Compound  Symmetry  Functional  min. optical phonon freq. at Γ (imag. as negative) [cm-1]
GaB2AsSb2  Imm2  PET-OMat-S (machine-learned potential)  88.92